{"compound": "Y2ThFeC3", "space_group": "P4/mmm, No. 123", "method": "r2SCAN", "bulk modulus [GPa]": 120}
{"compound": "SrSi8", "space_group": "P-3m1, No. 164", "method": "r2SCAN", "volume [Å³ per atom]": 21.4}
{"compound": "Y2PaRh2", "space_group": "C2/c, No. 15", "method": "r2SCAN", "remark": "the magnetic order is undecided", "largest atomic moment [μB]": 0.04, "magnetisation [T]": 0.02, "size of the spin polarisation at Fermi level [%]": 11, "lead of parallel spins over the best other order [meV per magnetic atom]": 2}
{"compound": "CeReCl7", "space_group": "P4_2/mmc, No. 131", "method": "r2SCAN+U", "largest atomic moment [μB]": 1.78, "magnetisation [T]": 0.00, "size of the spin polarisation at Fermi level [%]": 7, "lead of parallel spins over the best other order [meV per magnetic atom]": -6}
{"compound": "CoFeVO5", "space_group": "Pnma, No. 62", "method": "r2SCAN+U", "volume [Å³ per atom]": 12.8}
{"compound": "Na6Ta3Cl13", "space_group": "Fm-3m, No. 225", "method": "r2SCAN", "energy of formation [eV per atom]": -1.72}
{"compound": "PtHg", "space_group": "P4/n", "system": "(112) surface", "method": "r2SCAN", "surface energy [J/m²]": 0.88}
{"compound": "Co3Si", "space_group": "Cmcm", "system": "(001) surface", "method": "PBEsol", "work function [eV]": 4.97}
{"compound": "V2(CN2)N2", "space_group": "Cmc21", "system": "double counting: fixed, bands: r2scan, kelvin: 600", "method": "r2SCAN+DMFT at 600 K with a fixed double counting", "magnetic ions' share of the states at the poorer edge of the gap by DMFT, taken as 0 if there is no gap or a wide band sets it [%]": 0.00}
{"compound": "TiRu3B2", "space_group": "Amm2", "method": "r2SCAN", "density [g/cm³]": 9.23, "energy above competing phases [meV/atom]": 55, "cohesive energy [eV/atom]": 6.50, "states at Fermi level [per eV per atom]": 0.49}
{"compound": "Ti3NbMn6Al2 (10-11) surface", "space_group": "P3m1, No. 156", "method": "r2SCAN", "surface energy [J/m²]": 2.18}
{"compound": "Cs2SrHgBi2", "space_group": "Pmc2_1, No. 26", "method": "r2SCAN", "shear modulus [GPa]": 7, "Young's modulus [GPa]": 18}
{"compound": "TaV2In", "space_group": "P6_3/mmc, No. 194", "method": "r2SCAN", "volume [Å³ per atom]": 17.8}
{"compound": "SrPdSi", "space_group": "P2_13, No. 198", "method": "r2SCAN", "volume [Å³ per atom]": 23.2}
{"compound": "MgGa2GeO6", "space_group": "R3, No. 146", "method": "r2SCAN", "energy of formation [eV per atom]": -2.17}
{"compound": "V6Si2AsSe6", "space_group": "P1, No. 1", "method": "r2SCAN", "volume [Å³ per atom]": 19.2}
{"compound": "TiCr2Ir3", "space_group": "Cmcm, No. 63", "method": "r2SCAN", "net moment [μB per atom]": 0.00}
{"compound": "Cu2GaO4", "space_group": "Imma, No. 74", "method": "r2SCAN+U+rVV10", "volume [Å³ per atom]": 10.1}
{"compound": "wurtzite InSb", "space_group": "P6_3mc, No. 186", "method": "HSE06", "calculated band gap [eV]": 0.37, "lab value": "InSb (ZnS type, F-43m): band gap = 0.17 eV (298 K)"}
{"compound": "Ce3EuErN5", "space_group": "P-1, No. 2", "method": "r2SCAN", "remark": "4f levels left out", "calculated band gap [eV]": 0.00}
{"compound": "Zr3Cd2B4", "space_group": "P-3m1", "method": "r2SCAN", "net moment [μB per atom]": 0.00}
{"compound": "ZnZrN", "space_group": "I4/mmm, No. 139", "method": "r2SCAN", "volume [Å³ per atom]": 14.4}
{"compound": "Hg2MnF6", "space_group": "P-1, No. 2", "method": "r2SCAN+U+rVV10", "net moment [μB per atom]": 0.00}
{"compound": "TaCO4", "space_group": "Cmmm", "method": "r2SCAN+rVV10", "density [g/cm³]": 4.70, "energy above competing phases [meV/atom]": 84, "cohesive energy [eV/atom]": 6.84}